Simulation summary

DFT (r2SCAN) predicts that RaBaOSe [P4/nmm] has a density of 6.16 g/cm³, an energy above competing phases of 28 meV/atom and a cohesive energy of 4.69 eV/atom.

When PdBi (sobolevskite, P63/mmc) is measured, the density is 11.88 g/cm³ (X-ray density). DFT (r2SCAN) gives PdBi [Cmcm] a density of 12.19 g/cm³, a cohesive energy of 3.44 eV/atom and a states at Fermi level of 0.428 per eV per atom.

r2SCAN+rVV10 gives LaNd3Ge2S2 [I4/mmm] a density of 6.15 g/cm³ and a states at Fermi level of 0.194 per eV per atom.

DFT (r2SCAN) gives barium titanium sulfide [Cmc21] a density of 4.00 g/cm³, an energy above competing phases of -11 meV/atom and a cohesive energy of 5.05 eV/atom.